Computed values

Formula; Case; Method; Remark; W_cl inside NiAl (interfacial NiAl layer stays attached) [J/m^2]
coincidence interface of NiAl(110) with O-terminated α-quartz SiO2(0001); commensurate 15:8 interface supercell, rotated 30°, SiO₂ strained 2.9%/0.8%; DFT-r2SCAN; "not checked against measurements; an idealized interface; a lower structure may exist; the partner has distorted; the bare oxygen-rich face may have a lower form; its electronic or magnetic state is unsure"; 3.37